Computed values

amorphous SiO2 with 4.1 OH per nm², reaction O-H* + Mo(NtBu)2(NMe2)2 → O-Mo(NtBu)(NHtBu)(NMe2)2* (Mo(NtBu)2(NMe2)2 = bis(tert-butylimido)bis(dimethylamido)molybdenum), 1.45 nm² cell, gas at 10 Pa / transition-state theory on rev-vdW-DF2//r²SCAN+rVV10 (remark: this method missed its lab check on sticking probabilities; a lower path may exist; one patch of a glass that a learned potential made; the adsorbed and transition states count from slightly different forms of the surface; the product can fall back, so it assumes a further step that takes 1 s; the reference surface relaxed to a lower form; the slab has a lower form; with estimated vibrations) / log10 of the net rate per site in s⁻¹ at 150 °C, ignoring competing reactions: -3.5 / log10 of the net rate per site in s⁻¹ at 250 °C, ignoring competing reactions: -6.9 / log10 of the net rate per site in s⁻¹ at 350 °C, ignoring competing reactions: -9.2 / log10 of the net rate per site in s⁻¹ at 450 °C, ignoring competing reactions: -10.8